Computed values

Q: What does r2SCAN+rVV10 give for the (010) surface of BeB2 (Cmcm)?
A: The work function is 3.9 eV.

Task: estimate the DFT-r2SCAN result for the (105) surface plane of Au$_3$Sc$_2$ (I4/mmm).
Answer: work function 4.0 eV

Task: estimate the r2SCAN+rVV10 result for the (111) surface plane of Ni.
Answer: work function 5.0 eV
Experimentally, the (111) surface of Ni (Fm-3m) has a work function of 5.22 eV (fcc, single crystal, (111) face, thermionic emission).

Q: What does r2SCAN+rVV10 give for the (111) surface of LaOs2B2 (Fddd)?
A: The work function is 3.1 eV.

Task: estimate the r2SCAN+rVV10 result for the (114) surface plane of Sn$_3$Li (I4/mmm).
Answer: work function 4.0 eV

Q: What does DFT-r2SCAN give for the (110) surface plane of Au$_2$Sc (I4/mmm)?
A: The work function is 4.2 eV.

Q: What does DFT-r2SCAN give for the (112) surface plane of Ir$_2$MgCa$_2$ (Immm)?
A: The work function is 3.4 eV.

Task: estimate the DFT-r2SCAN result for the (111) surface plane of Mg$_2$YGe$_2$ (P4/mmm).
Answer: work function 3.9 eV

Q: What does DFT-r2SCAN give for the (221) surface of Sc2Au2Sn (P4/mbm)?
A: The work function is 3.8 eV.